r²SCAN gives the (110) surface of Ti-W-Ir compound Ti3WIr2 (Cmmm, no. 65) (terminated by half a plane of Ti over Ir, Ti and W) a WF of 4.00 eV.

r²SCAN predicts that the (10-11) TiP-type AsZr surface (terminated by As over Zr and As) has a WF of 4.07 eV.

r²SCAN predicts that the (0001) surface of Ba-Ag compound BaAg5 (P6/mmm, no. 191) (terminated by 3 Ag over BaAg2) has a WF of 4.08 eV.

r²SCAN predicts that the (010) surface of Tm3Ir (Pnma) (ending in Tm over TmIr) has a WF of 2.89 eV.

r²SCAN predicts that the (100) surface of La2Ir3PtAl4 (P-4m2) (ending in LaIr2Al2 over LaIrPtAl2) has a WF of 3.78 eV.

r²SCAN predicts that the (110) L21 AlCo2Zr surface (terminated by AlCo2Zr over AlCo2Zr) has a WF of 4.12 eV.

r²SCAN predicts that the (010) surface of AgPSe (Pnma) (ending in AgPSe over AgPSe) has a WF of 5.18 eV.

r²SCAN gives the (121) surface of Nb5Mn4P4 (I4/m) (ending in Mn over P and Mn) a WF of 3.75 eV.

r²SCAN gives the (101) surface of titanium boride Ti3B4 (Immm, no. 71) (terminated by half a plane of B over Ti) a WF of 4.16 eV.

r2SCAN+rVV10 gives the (101) Ca8Sb5Te surface (I-4, no. 82) (terminated by Ca over Sb and 2 Ca) a WF of 3.39 eV.

r²SCAN predicts that the (110) surface of strontium tantalum oxide Sr5Ta5O17 (Pnnm, no. 58) (terminated by O over O, SrO, O, Sr, O, TaO, TaO2, Sr (out of SrO) and Sr) has a WF of 3.18 eV.

r²SCAN gives the (001) surface of Hf-Pd-In-Bi compound Hf2Pd2InBi (I-42d, no. 122) (terminated by half a plane of Pd over Hf2InBi) a WF of 3.78 eV.

r²SCAN predicts that the (110) surface of CoGe2 (Cmce) (ending in Ge over Co) has a WF of 4.64 eV.

r²SCAN predicts that the (110) surface of iron platinum nitride Fe3PtN (Pm-3m, no. 221) (terminated by half a plane of Fe over FePtN) has a WF of 3.77 eV.

r²SCAN predicts that the (10-10) surface of calcium silver aluminum germanide Ca3AgAl3Ge2 (P-62m, no. 189) (terminated by Ca over Ge) has a WF of 2.92 eV.

r²SCAN gives the (110) surface of Ni (Fm-3m) (ending in Ni over Ni) a WF of 4.29 eV. Experiment gives it a work function of 5.04 eV (fcc, single crystal, (110) face, photoemission).

r²SCAN predicts that the (10-10) surface of titanium niobium sulfide TiNb3S6 (P6322, no. 182) (terminated by half a plane of Nb2S4 over TiNb2S4) has a WF of 4.42 eV.

r²SCAN gives the (0001) surface of Y2Rh3Ge (R-3m) (ending in Y over 3 Rh) a WF of 2.39 eV.

r²SCAN gives the (110) surface of Zr-Ni-Sn compound ZrNi4Sn (F-43m, no. 216) (terminated by 2 Ni over ZrNi2Sn) a WF of 4.35 eV.

r²SCAN gives the (01-12) surface of shandite (Ni3Pb2S2) (terminated by half a plane of NiPb2 over S) a WF of 3.98 eV.

r²SCAN gives the (0001) surface of molybdenum sulfide Mo15S19 (P63/m, no. 176) (terminated by S over 3 Mo, 3 S and Mo3S3) a WF of 5.69 eV.

r²SCAN predicts that the (011) surface of barium oxide BaO3 (Aea2, no. 41) (terminated by half a plane of O over Ba) has a WF of 3.80 eV.

r²SCAN predicts that the (001) surface of vanadium germanide V7Ge (I4/mmm, no. 139) (terminated by VGe over 2 V) has a WF of 3.39 eV.

r²SCAN predicts that the (0001) ordered V2Ga0.5Al0.5N surface (P-6m2, no. 187) (terminated by V over N, V and Al) has a WF of 4.87 eV.

r²SCAN gives the (101) GeMoO4 surface (I41md, no. 109) (terminated by Ge over O) a WF of 4.51 eV.

r²SCAN predicts that the (100) surface of Sr-Mg-Ag compound SrMg4Ag2 (P42/mnm, no. 136) (terminated by Mg over Mg and Ag) has a WF of 3.45 eV.

r²SCAN gives the (100) marcasite FeTe2 surface (Pnnm, no. 58) (terminated by Te over Fe) a WF of 4.99 eV.

r²SCAN gives the (211) surface of Ca3Ir4Ge4 (I-43m) (ending in Ca (out of CaIrGe) over Ge) a WF of 2.99 eV.

r2SCAN+rVV10 predicts that the (10-11) ordered HgTe0.2Se0.8 surface (P3m1, no. 156) (terminated by Hg over Se, Hg, Hg and Se) has a WF of 5.56 eV.

r²SCAN predicts that the (21-1) surface of palladium selenide Pd5Se (C2/m, no. 12) (terminated by Pd over Pd3Se) has a WF of 5.02 eV.

r²SCAN gives the (100) surface of tantalum nickel phosphide Ta5Ni4P4 (I4/m, no. 87) (terminated by P over Ta) a WF of 4.30 eV.

r²SCAN predicts that the (10-1) surface of Y6AuS5 (C2/m) (ending in Y6AuS5 over Y6AuS5) has a WF of 2.68 eV.